orthorhombic Ir₂CuB (Cmcm) | DFT-r2SCAN | number of 5d electrons per iridium atom in filled states: 7.9 | centroid of the occupied Ir 5d PDOS (E<sub>F</sub> = 0): -3.62 eV | number of 3d electrons per copper atom in filled states: 9.7 | centroid of the occupied Cu 3d PDOS (E<sub>F</sub> = 0): -2.81 eV | number of 2p electrons per boron atom in filled states: 2.5 | centroid of the occupied B 2p PDOS (E<sub>F</sub> = 0): -5.55 eV